We ran r2SCAN+rVV10 with HSE06 band edges on Se-site F in alpha-As2Se3 (site 4e at 0.13 0.62 0.6) and found that its number of unpaired spins in charge state +1 is 0.00, its number of unpaired spins in charge state 0 is 1 and its number of unpaired spins in charge state -1 is 0.00.